C₈H₁₆Br₂S₂Se in #15; r²SCAN+rVV10; n(C 2p) per atom summed over filled states: 3.2; n(H 1s) per atom summed over filled states: 0.7; VBM-referenced center of mass of the occupied H 1s partial DOS: -5.53 eV; n(Se 4p) per atom summed over filled states: 3.8; n(S 3p) per atom summed over filled states: 3.9; n(Br 4p) per atom summed over filled states: 5.4
YPdIn₄ in #63; r²SCAN; n(In 5p) per atom summed over filled states: 2.1; occupied In 5p band centre relative to E_F: -3.37 eV